Calculated properties

Compound; System; Theory; Remark; Result
amorphous InGaZnO4 of low density (5.24 g/cm³); "O atom (bonded to 1 In, 1 Ga and 2 Zn; 2.82 Å from the defect) at an O vacancy (charge 0; the missing O was bonded to 1 In, 1 Ga and 1 Zn; nearest metals Ga at 1.5 Å, In at 1.9 Å, Zn at 3.0 Å, Zn at 3.4 Å and Zn at 3.7 Å)"; r2SCAN; "such values missed their lab check; a learned potential made the glass"; "oxygen-17 quadrupolar coupling C_Q 0.92 MHz; EFG asymmetry parameter η 0.52"
gaseous SnI2⁻; doublet, anion of: tin diiodide; ωB97X-D3(BJ); -; "Sn partial atomic charge (Hirshfeld) -0.18 e; Hirshfeld partial charge on each iodine atom -0.41 e; Hirshfeld spin density on Sn 0.85; Hirshfeld spin density on each iodine atom 0.07"
bare W(110) versus amorphous Si3N4 with 4.3 NH2 and 4.3 NH per nm²; "initial uptake of bis(tert-butylimido)bis(dimethylamido)molybdenum after the inhibitor acetylacetone (enol) (100 Pa; a full layer wherever it stays), precursor at 10 Pa"; transition-state theory on r2SCAN+rVV10 (no better than guessing on published processes); "this method missed its lab check on sticking probabilities; first steps on ideal surfaces, not a film's selectivity; one patch of a glass that a learned potential made; the limits are for a further step that takes 1 s or no time; the slab has a lower form; this approach missed its lab check on selectivity; uptake on W(110) is rough"; "lower limit of log_10[R_uptake(W(110))/R_uptake(Si3N4)] at 350 °C -31.4; upper bound of log_10(r_W(110)/r_Si3N4), r = uptake rate, at 350 °C -28.9"
the gas-phase protolysis SiH2Cl2 + H2O2 → SiH2ClOOH + HCl; -; ωB97M-V//ωB97X-D3(BJ); "this method missed its lab check on activation energies; part of the path wasn't followed, so the barrier may be higher"; enthalpy of the singlet transition state relative to the separated reactants at 298 K 64.0 kJ/mol